We ran BEEF-vdW on Pb4Bi (P-3m1, No. 164) and found that its N(E) within ~0.2 eV of E_F is 0.626 states/eV per atom. When CuPt4 (I4/m, No. 87) is calculated with BLYP, the N(E) within ~0.2 eV of E_F is 1.265 states/eV per atom. We ran PBEsol+SOC on VInO2 (R-3m, No. 166) and found that its N(E) within ~0.2 eV of E_F is 0.835 states/eV per atom, its maximum atom-resolved spin moment is 1.610 μ_B and its magnitude of the largest atomic orbital magnetic moment is 0.058 μ_B. We ran PBEsol on Au2InZn3 (P-4m2, No. 115) (remark: doubtful) and found that its N(E) within ~0.2 eV of E_F is 0.319 states/eV per atom.